According to RPBE on rescaled rev-vdW-DF2 geometries, H penetration into MnP-type RhSi through its Si-terminated (011) surface (cell axes with b < a < c, weakest-bound atom of 10.1 H/nm² adsorbed (8 per cell), the other adatoms kept on the surface, from the most stable site within the top 2.15 Å to the most stable site 2.15–4.3 Å below the surface) (remark: not checked against measurements) has a zero-point-exclusive overall barrier height of 0.53 eV.
According to BEEF-vdW on rescaled rev-vdW-DF2 geometries, inward diffusion of N at the Si/Ti-terminated TiSi(210) surface (axes b < c < a, 1.0 N atoms/nm², from its most stable site on the surface to that up to 2.15 Å deep) (remark: not checked against measurements; a lower route may have been missed) has a zero-point-exclusive overall barrier height of 1.40 eV.
According to rev-vdW-DF2, outward F diffusion at the Si-terminated (10-11) facet of hexagonal MoSi2 (F coverage 9.8 nm⁻² (7 per cell), least strongly bound atom, lowest-energy site at depth 2.15–4.3 Å → lowest-energy subsurface site at depth ≤ 2.15 Å, others stay on the surface) (remark: not checked against measurements; metastable, as a structure with a displaced host atom lies lower) has a zero-point-exclusive overall barrier height of 0.50 eV, a ZPE correction to the activation energy of -0.01 eV and a rate prefactor ν at 300 °C of 4.4e+12 s⁻¹.
According to RPBE on rescaled rev-vdW-DF2 geometries, near-surface N diffusion into the Al-terminated Al3Ti(110) slab (1.4 × 10¹⁴ N atoms/cm², migration from the most favorable site no deeper than 2.15 Å to the most favorable one 2.15–5 Å deep) (remark: not checked against measurements) has a zero-point-exclusive overall barrier height of 1.45 eV.